At the PBEsol level, Cd3Te4Zn (Amm2) (ε_[100] = +1.5%, uniaxial) shows a lowest zone-centre optic mode frequency (negative when imaginary) of 28.50 cm^-1.
At the optB88-vdW level, LuP2Ti2Zr (I4mm) ((001) biaxial strain, ε = +1.5%) shows a V/N of 17.5 Å^3/atom.
According to r2SCAN, rutile O2Sn (P42/mnm) (ε_[001] = -1%, uniaxial) has a strain energy of 1.362 meV per atom and a longitudinal stress in uniaxial tension (+) or compression (−) of -3.413 GPa.
At the r2SCAN level, CsKIn2O2 (Cm) shows a lowest zone-centre optic mode frequency (negative when imaginary) of 54.22 cm^-1, an average electronic part of the relative permittivity of 5.104 and an isotropically averaged refractive index n(λ → ∞) of 2.259.